Computed values

formula  symmetry  case  theory  remark  gallium-69 contact hyperfine constant [MHz]  Ga-69 dipolar hyperfine constant A_dip (A∥ = A_iso + 2A_dip) [MHz]
wurtzite gallium nitride  P63mc  Mn_Ga, charge +2, spin 1, about C3v symmetry, nucleus: Ga with 4 N at 1.94 to 1.96 Å, 5.53 Å from the atom with the most spin, mean of 6 alike  DD-PBE0 on HSE06 geometries  the isotropic part lacks core polarization  0.72  0.15
β-gallium oxide  -  Ni_Ga, charge -1, spin 1, on the Ga site with 6 O at a mean 2.00 Å, about Cs symmetry, nucleus: Ga with 6 O at 1.90 to 2.12 Å, 3.02 Å from the atom with the most spin, mean of 2 alike  r2SCAN on HSE06 geometries  the isotropic part lacks core polarization; in a test radical the isotropic part was over 25% off the all-electron value  -7.88  0.46
ZB gallium arsenide  -  V_Ga–H_i center, charge 0, spin 1, about Cs symmetry, nucleus: Ga with 4 As at 2.44 to 2.47 Å, 2.44 Å from the atom with the most spin, mean of 2 alike  DD-PBE0 on HSE06 geometries  the ground state is unsure; the isotropic part lacks core polarization  -20.4  1.71
IGZO (InGaZnO4)  P2/m  V_In, Ga and Zn ordered in rows, charge -1, spin 1, on the In site with 6 O at a mean 2.19 Å, about C2h symmetry, nucleus: Ga with 5 O at 1.86 to 2.21 Å, 3.97 Å from the atom with the most spin, mean of 4 alike  DD-PBE0 on HSE06 geometries  this charge is never the stable one; the isotropic part lacks core polarization  -1.80  0.15
diamond cubic Si  Fd-3m  Ga on Si's site next to Zn on Si's site, charge 0, spin 1/2, about Cs symmetry, nucleus: Ga with 3 Si at 2.36 to 2.38 Å, part of the defect, 4.12 Å from the atom with the most spin  HSE06 hybrid DFT  probably depends on the cell's size; the isotropic part lacks core polarization  -17.1  6.58
HZO (HfZrO4)  Pc  Ga_Hf, polar orthorhombic phase, Hf and Zr in alternate (001) planes, charge 0, spin 1/2, about C1 symmetry, nucleus: Ga with 6 O at 1.98 to 2.05 Å, part of the defect, 2.03 Å from the atom with the most spin  DD-PBE0 on HSE06 geometries  a lower, rearranged state exists; the isotropic part lacks core polarization  -76.6  0.81
zinc-blende GaP  F-43m  vacancy of Ga next to a vacancy of P, charge -3, spin 1/2, about Cs symmetry, nucleus: Ga with 4 P at 2.35 to 2.37 Å, 3.98 Å from the atom with the most spin  DD-PBE0 on HSE06 geometries  the isotropic part lacks core polarization  132  5.35